Simulation summary

According to DD-PBE0 on HSE06 geometries, zirconium-site germanium adjacent to interstitial oxygen in monoclinic zirconium dioxide [P21/c] (charge +1, spin 1/2, about C1 symmetry, nucleus: Zr with 8 O at 2.05 to 2.84 Å, 2.84 Å from the atom with the most spin) (remark: the isotropic part is numerically unsure by about 3 MHz; the isotropic part lacks core polarization) has an isotropic ⁹¹Zr hyperfine coupling a of 3.19 MHz.